Simulation summary

According to DFT (r2SCAN), TiSiC2 (P63mc) has a Debye temperature from elastic constants of 721.5 K.

According to PET-OMat-S (machine-learned potential), Cu3GaZr2 (No. 166) has a formation energy from the elements of -0.24 eV/atom.

According to PET-MAD-S 1.6+D3(BJ) (machine-learned potential), F6HfMg (No. 225) has a longitudinal wave speed cL in a polycrystal of 5.662 km s⁻¹, a transverse wave speed cT in a polycrystalline solid of 3.100 km s⁻¹ and a Debye temperature from elastic constants of 411.4 K.

At the DD-RSH-CAM level, ZnCd4SSe4 (Imm2) shows a computed Eg of 2.06 eV.

At the MACE-MPA-0 (machine-learned potential) level, C3Ta5Ti (No. 156) shows a cell volume per atom of 13.7 A^3/atom.

According to DFT-PBEsol, Mg2Pt4Zn2B (I4/mmm) has a room-temperature resistivity of 16.3 uOhm cm.

At the DFT (LDA) level, Ag3In2ScTe6 (No. 5) shows a direction-averaged hole mass mh (harmonic mean) of 0.317 m₀.

At the MS-B86bl level, GeIrTi (No. 187) shows a density of states N(E) averaged over approximately EF ± 0.2 eV of 0.654 states/eV per atom and a mean carrier speed at the Fermi energy of 4.316 10⁵ m/s.

According to DFT-PBEsol, CaLa2OSn (No. 123) has a cell volume per atom of 24.0 A^3/atom.

At the DFT-PBEsol level, GdRbS2 (R-3m) shows an ω_max(Γ) of the simulation cell of 260.7 1/cm and a highest spin moment of any atom of 6.928 μ_B.

At the HISS level, Li3O4Rh (No. 65) (remark: not the ground state) shows a computed Eg of 2.30 eV.

At the HISS level, AsGaSZn (No. 160) (on the lattice of CdGaAsS) shows a computed Eg of 1.66 eV.

At the optB88-vdW level, Au2HgGeS2Te2 (C2) (on the lattice of Ag2HgGeS2Te2) shows a computed Eg of 0.85 eV.

According to BEEF-vdW, S2Se4Ti3 (No. 156) (+0.5% biaxial strain in the (0001) plane) has a density of states N(E) averaged over approximately EF ± 0.2 eV of 0.284 states/eV per atom, an energy relative to the unstrained structure of 0.276 meV/atom and an average in-plane normal stress (+ tensile, − compressive) of 0.591 GPa.

According to DFT (r2SCAN), NOSb (No. 24) (remark: doubtful: differences from other cells or methods may come from unequal k-meshes, smearings or other settings) has a Grüneisen coefficient at a temperature of 300 K of 0.163.

At the DFT (r2SCAN) level, Na2TlInF6 (R3) shows an a-axis length of 5.886 angstrom, a length of lattice vector c of 15.90 angstrom, a D_calc of 5.005 g/cm^3, an avg. NN distance rNN of 2.176 angstrom, a shortest In nearest-neighbour distance of 2.079 angstrom and a first-shell In bond distance (max.) of 2.104 angstrom.